Computed values

At the RPBE on rescaled r2SCAN geometries level, an isolated 0.21 nm thick (110) slab of osmium monosilicide (Pm-3m) (1 atom thick, at 300 K, current in the [1-10] direction) (remark: not checked against measurements) shows a ballistic conductance per width of 4.02 G₀/nm, a ballistic conductance per cross-sectional area of 1.48 ×10¹⁵ S/m², a ratio to the bulk's ballistic conductance per area of 3.09, a ratio to the bulk's conductivity (at the same constant relaxation time) of 2.80 and a share of the ballistic conductance in the majority spin channel of 44 %.
At the RPBE on rescaled r2SCAN geometries level, an isolated 0.47 nm thick (110) slab of tantalum nitride (Fm-3m) (3-layer slab at 300 K, current in the [001] direction) (remark: not checked against measurements; functionals differ widely on its moments) shows a ballistic conductance per width of 5.99 G₀/nm, a ballistic conductance per cross-sectional area of 0.987 ×10¹⁵ S/m², a ratio to the bulk's ballistic conductance per area of 0.679 and a ratio to the bulk's conductivity (at the same constant relaxation time) of 0.406.
At the RPBE on rescaled r2SCAN geometries level, a free-standing 1.79 nm thick (100) film of TaC (Fm-3m) (8 atomic layers, 300 K, current along [011]) (remark: not checked against measurements) shows a ballistic conductance per width (Fermi level shifted by -0.2 eV) of 21.6 G₀/nm, a ballistic conductance per width (Fermi level shifted by -0.1 eV) of 22.5 G₀/nm, a ballistic conductance per width (Fermi level shifted by +0.1 eV) of 25.1 G₀/nm and a ballistic conductance per width (Fermi level shifted by +0.2 eV) of 26.0 G₀/nm.
According to PBEsol + non-self-consistent spin-orbit coupling on rescaled r2SCAN geometries, a free-standing 0.8 nm thick (010) film of Ru2Si (Pnma) (4 atomic layers, 300 K, current along [100]) (remark: not checked against measurements) has a ballistic conductance per width (Fermi level shifted by -0.2 eV) of 3.06 G₀/nm, a ballistic conductance per width (Fermi level shifted by -0.1 eV) of 3.61 G₀/nm, a ballistic conductance per width (Fermi level shifted by +0.1 eV) of 3.91 G₀/nm and a ballistic conductance per width (Fermi level shifted by +0.2 eV) of 4.34 G₀/nm.